{"formula": "SrCaAuSb", "sg": "#129", "case": "temperature: 300, bands: hse06, carriers: holes, doping: 19", "xc": "strained cells' levels (r²SCAN, without spin-orbit coupling)", "holes' deformation potential [eV]": 1.7}
{"formula": "(10-12)-oriented ω-zirconium surface", "sg": "#191", "xc": "r²SCAN+D4", "surface energy [J/m2]": 2.02, "observed": "Zr (α (hcp), P63/mmc): mean surface energy 1.9 J/m²"}
{"formula": "CdNiO3", "sg": "R-3", "case": "(0001) surface, no spin", "xc": "r²SCAN+U", "surface energy [J/m2]": 0.70}
{"formula": "Cs2NaP3O9", "sg": "#146", "xc": "r2SCAN", "net magnetic moment [μB/atom]": 0.00}
{"formula": "(100)-oriented DyScSe3 surface", "sg": "#62", "xc": "r2SCAN", "surface energy [J/m2]": 0.75}
{"formula": "Be2PoTe", "sg": "P-4m2", "xc": "r²SCAN+rVV10", "formation energy [eV/atom]": -0.28}
{"formula": "caesium aluminate (CsAlO2)", "sg": "#64", "xc": "G0W0 with spin-orbit coupling", "computed band gap [eV]": 6.82}
{"formula": "Lu2CrSbO7", "sg": "#15", "case": "temperature: 300", "xc": "Boltzmann equation in PET-OMat, on a structure that the potential relaxed and DFT didn't", "remark": "without scattering by spins", "lattice thermal conductivity along b at 300 K by the Boltzmann equation in a learned potential [W/(m K)]": 2.28, "lattice thermal conductivity along c at 300 K by the Boltzmann equation in a learned potential [W/(m K)]": 2.61}
{"formula": "PbSe2", "sg": "I4/mcm", "xc": "r²SCAN+rVV10", "shear modulus [GPa]": 22, "Young's modulus [GPa]": 59}
{"formula": "rubidium hexafluoroplatinate(IV) (Rb2PtF6)", "sg": "#164", "xc": "r²SCAN0", "volume [Å³/atom]": 16.1}
{"formula": "Cu2NiMnO4", "sg": "#15", "xc": "r2SCAN", "formation energy [eV/atom]": -1.30}
{"formula": "ordered Hg0.5Zn0.5S", "sg": "#160", "xc": "HSE06", "computed band gap [eV]": 1.42}